{"compound": "In₃As₂Sb", "space_group": "P3m1", "system": "+3.6% shear, axes [11̄00] and [0001]", "method": "GGA-PBEsol", "computed band-gap energy [eV]": 0.00}
{"compound": "TiVSi₂", "space_group": "Immm", "system": "uniaxially strained by +1% along [001]", "method": "GGA-PBEsol", "atomic volume [Å^3/atom]": 13.4}